Simulation summary

DD-RSH-CAM run on ordered Ga₀.₂₅Al₀.₇₅P (#215), substitutional In impurity at the Al site (InAl), alloy with ordered site occupancies finished: In–P nearest-neighbour bond length for charge 0 = 2.52 Å, In displacement from the ideal lattice site, charge state 0 = 0.00 Å